Simulation summary

tetragonal Zr6WPt [I4/mmm] by PET-MAD-S 1.6 (machine-learned potential) → cell volume per atom 21 Å³ per atom